Simulation summary

| formula | case | functional | remark | result |
|---|---|---|---|---|
| gas-phase insertion transition state [VCl4···SiF2]‡ leading to V(SiClF2)Cl3 | on the doublet potential energy surface | ωB97X-D3(BJ) | - | absolute value of the imaginary frequency 47 cm⁻¹; Σq_Hirshfeld (atoms of reactant 1) 0.09 e; total spin population on the atoms of the first reactant 1.00 |
| transition state of the gas-phase abstraction Ir(acac)(cod) + CH3 → Ir(cyclo[CH2CH2CHCHCH2CHCHCH])(acac) + CH4 | doublet path; acac: acetylacetonate, cod: 1,5-cyclooctadiene | ωB97X-D3(BJ) | - | absolute value of the imaginary frequency 1597 cm⁻¹; Σq_Hirshfeld (atoms of reactant 1) 0.03 e; total spin population on the atoms of the first reactant 0.46 |
| transition state of the gas-phase reaction Al(CH3CH(CH3)O)(CH3)2 + SiCl(OSiH3)3 → Al(CH3CH(CH3)O)(CH3)Cl + Si(CH3)(OSiH3)3 | singlet path; second reactant: a molecular model of a chloride; surface modeled: silica | ωB97X-D3(BJ) | another of the model's groups binds in the highest saddle, which may lie too low | absolute value of the imaginary frequency 61 cm⁻¹; r_Al–O (extra reactant–reactant bond) 1.83 Å; Al-O Mayer bond order (extra bond between the reactants) 0.67; Σq_Hirshfeld (atoms of reactant 1) 0.22 e |
| transition state in the aqueous cleavage of the Hf-N bond of Hf(NH2)3-NHHf(NH2)3 (a cluster model of a nitrogen-rich nitride of Hf) by OH⁻ | 3 further explicit waters, etchant at 1 mol/L, hydrolysis; at this point: Hf-N breaks | B3LYP-D4/C-PCM | - | absolute value of the imaginary frequency 47 cm⁻¹ |
| transition state for the gas-phase silylation reaction W(CH3)6 + Si2H6 → W(SiH3)(CH3)5 + SiH3CH3 | singlet-state reaction | ωB97X-D3(BJ) | - | absolute value of the imaginary frequency 80 cm⁻¹; r_W–Si (extra reactant–reactant bond) 2.79 Å; W-Si Mayer bond order (extra bond between the reactants) 0.39; carbon–silicon interatomic distance (shorter additional reactant–reactant bond) 2.55 Å; MBO(C–Si) for the shorter additional inter-reactant bond 0.18; carbon–silicon interatomic distance (longer additional reactant–reactant bond) 2.65 Å |
| TS of the addition channel leading to CrO(SiH2ClO)Cl3 in the gas-phase reaction of CrO2Cl2 with SiH2Cl2 | singlet-state reaction | ωB97X-D3(BJ) | - | absolute value of the imaginary frequency 110 cm⁻¹; Σq_Hirshfeld (atoms of reactant 1) 0.20 e |
| transition state of the gas-phase protolysis TaH(NH2)2Cp2 + NH3 → Ta(NH2)3Cp2 + H2 | singlet-state reaction | ωB97X-D3(BJ) | - | absolute value of the imaginary frequency 1150 cm⁻¹; r_Ta–H (extra reactant–reactant bond) 2.04 Å; Ta-H Mayer bond order (extra bond between the reactants) 0.21; Σq_Hirshfeld (atoms of reactant 1) 0.03 e |
| the second transition state in the aqueous cleavage of the Ga-O bond of Ga(OH)2(H2O)-OIn(OH)2(H2O) (a cluster model of an oxide of In, Ga, Zn or Sn, such as IGZO or ITO) by HF2⁻ | 3 further explicit waters, etchant at 1 mol/L, a path on which the metal first binds the new group; at this point: Ga-F forms | B3LYP-D4/C-PCM | - | absolute value of the imaginary frequency 65 cm⁻¹ |
| ReF6 + HCl → ReClF5 + HF TS (protolysis, gas phase) | on the doublet potential energy surface | ωB97X-D3(BJ) | - | absolute value of the imaginary frequency 614 cm⁻¹; Σq_Hirshfeld (atoms of reactant 1) -0.12 e; total spin population on the atoms of the first reactant 1.00 |
| transition state in the aqueous cleavage of the Hf-O bond of Hf(OH)3-OZr(OH)3 (a cluster model of doped or mixed HfO2) by OH⁻ | 3 further explicit waters, etchant at 1 mol/L, hydrolysis; at this point: Hf-O breaks | B3LYP-D4/C-PCM | - | absolute value of the imaginary frequency 81 cm⁻¹ |
| the transition state of the gas-phase reaction Mo(N(CH3)2)4 + Si(NH2)4 → Mo(N(CH3)2)3(NH2) + Si(NH2)3(N(CH3)2) | singlet path, step 1 of 2; second reactant: a molecular model of an amino group; surface modeled: silicon nitride | ωB97X-D3(BJ) | - | absolute value of the imaginary frequency 89 cm⁻¹; Σq_Hirshfeld (atoms of reactant 1) -0.10 e |
| the transition state of the gas-phase ligand exchange Rh(C2H5)2Cl + Zn(C2H5)2 → Rh(C2H5)3 + Zn(C2H5)Cl | singlet path | ωB97X-D3(BJ) | - | absolute value of the imaginary frequency 60 cm⁻¹; r_Rh–Zn (extra reactant–reactant bond) 2.40 Å; Rh-Zn Mayer bond order (extra bond between the reactants) 0.36; r_Rh–C (extra reactant–reactant bond) 2.37 Å; Rh-C Mayer bond order (extra bond between the reactants) 0.19; r_Rh–H (extra reactant–reactant bond) 1.94 Å |